DFT results

r²SCAN predicts that Tl2BaO4 (thallium barium oxide) in Pnma has a formation energy of -1.4 eV per atom.